First-principles data

## hydroxylated monoclinic ZrO2(-111), with 4.5 bridging OH per nm², surface O atom (bonded to 3 Zr, and to B of the adsorbate; 0.9 Å below the adsorbate-free surface's top heavy atom) beside intact adsorbed BF3, coverage 0.75 per nm²
r2SCAN+rVV10 results
remark: a bond of the surface opens
shortest O–Zr bond length: 2.24 angstrom
largest bond length d(O–Zr): 2.39 angstrom
O–B bond length to the adsorbate: 1.43 angstrom